First-principles data

PBEsol predicts that LaFeCN (P4/nmm, No. 129) (at p = 5 GPa) has a volume of 11.6 Å³ per atom. r2SCAN predicts that Ca4GeTe2S3 (C2) (-1.6% uniaxial strain along [100]) has a volume of 26.5 Å³ per atom.